[DFT (PBEsol)] ZnNi3O4 (R-3m): calculated widest gap near the Fermi level = 0.680 eV, calculated gap between filled and empty levels = 0.680 eV
[mBJ] ordered Sn0.2Si0.8C (#156), boron at the carbon position (B_C) (site 1 of 5), 20% B (remark: doubtful): net spin moment of the cell = 0.322 μB, largest spin moment on one atom = 0.107 μB
[DFT (LDA)] L12 MgAg3 (#221), (111) slab, 7.1 Å film (remark: doubtful: it includes the strain energy of another functional's geometry): surface energy = 1.14 J/m²
[DFT (PBEsol)] ordered Ge0.625Si0.375 (#160), aluminum at the silicon position (Al_Si) (site 1 of 3), 1 in 12: substitution energy = 0.45 eV
[DFT (PBE)] HfZrSi2O8 (#119): lattice constant a = 6.661 Å, lattice constant c = 6.018 Å
[DFT (LDA)] Pb3S2Se (I4/mmm), Cl substituting for Se, 1 in 5 (remark: doubtful: it includes the strain energy of another functional's geometry): substitution energy = -0.49 eV
[DFT (PBEsol)] InAlPSb (R3m), (11-20) surface, 4.3 Å film: surface energy = 0.52 J/m²
[DFT (PBE)] hcp Cs: lattice constant a = 5.562 Å, lattice constant c = 8.809 Å
[r²SCAN+rVV10] ordered NiSi0.5Ge0.5 (#26), (110) slab, 8.7 Å film (remark: doubtful: it includes the strain energy of another functional's geometry): surface energy = 1.73 J/m²
[PBE0@PBE] BN (#36), under +1% of biaxial strain in the (11-20) plane: calculated widest gap near the Fermi level = 7.193 eV, calculated gap between filled and empty levels = 7.193 eV [measured: unstrained BN (phase not stated): band gap 6.0 eV]
[PET-OMat-S (machine-learned potential)] ordered Ge0.5Sn0.5C (#160), (11-20) slab, 3.4 Å film: surface energy = 0.69 J/m²
[PBE0] GaP (#156): calculated widest gap near the Fermi level = 2.963 eV, calculated gap between filled and empty levels = 2.963 eV [measured: GaP (cubic, F-43m): band gap 2.26 eV (300 K)]
[DFT (PBEsol)] PtPdSi2 (#31): lattice constant a = 3.559 Å, lattice constant b = 5.544 Å, lattice constant c = 5.966 Å, density = 10.09 g/cm³, mean distance to the nearest neighbour = 2.423 Å, shortest distance between two atoms = 2.414 Å
[PET-MAD-S 1.6 (machine-learned potential)] α-GeSe (Pnma) (remark: doubtful: it includes the strain energy of another functional's geometry): energy of formation = -0.18 eV per atom [measured: formation enthalpy -50.3 kJ/mol (298.15 K, fluorine combustion calorimetry)]
[DFT (PBE)] CoPt2NiSi2 (R3m), (11-20) surface, 7.7 Å film: work function = 5.00 eV
[DFT (PBEsol)] ordered Hf0.5Ti0.5C (#12): energy of formation = -0.92 eV per atom